Computed values

HoOs2Si2 (I4/mmm) by r²SCAN → formation energy from the elements -0.8 eV per atom
Au2SnSb (Pmmm) by r²SCAN → 5d-projected local density of states at the Fermi level per eV per gold atom 0.11, 5s-projected local density of states at the Fermi level per eV per tin atom 0.060, 5p-projected local density of states at the Fermi level per eV per tin atom 0.62, 5s-projected local density of states at the Fermi level per eV per antimony atom 0.043, 5p-projected local density of states at the Fermi level per eV per antimony atom 0.59
Y5Zr (Cm) by r²SCAN → compression modulus 46 GPa
Co3Ni4Ir2 (C2/m) by r²SCAN → average Bader charge of Co 0.33 e, average Bader charge of Ni 0.08 e, average Bader charge of Ir -0.66 e